Simulation summary

| Compound | Case | Method | Remark | Photon energy at which the O K-edge absorption cross section first reaches 0.25 Mb [eV] | Center of gravity of the O K-edge absorption from 528 to 548 eV [eV] | O K-edge XAS peak position (1st of 3 peaks) [eV] | E_peak (O K-edge XAS, 2nd of 3 peaks) [eV] | hν at O K-edge XAS peak 3 of 3 [eV] |
|---|---|---|---|---|---|---|---|---|
| am-InGaZnO₄ | O atom (neighbours Zn at 1.88 Å (which has 3 O), Zn at 1.98 Å (4 O), Zn at 2.05 Å (4 O), Zn at 2.12 Å (4 O); 2.34 Å from the defect) at an O vacancy (charge +2; the missing O was bonded to 2 In and 2 Zn; nearest metals Zn at 2.2 Å, In at 2.3 Å, In at 2.4 Å, Zn at 2.5 Å and Zn at 3.4 Å), spectrum broadened by 1 eV, photon energies calibrated using the experimental ZnO peak | LAK with a full core hole on r2SCAN geometries | such values missed their lab check; a learned potential made the glass | 531.63 | 538.22 | 534.0 | 536.7 | 542.5 |